With TPSSh, we obtain for trigonal PbZn2SeTe2 in P3m1 (external pressure of 2 GPa) a calculated band gap of 0.51 eV.
With HSE06 hybrid DFT, we obtain for orthorhombic CuMoO4 (copper(II) molybdate) in Cmcm (ε_[100] = +1.6%, uniaxial) a calculated band gap of 3.47 eV.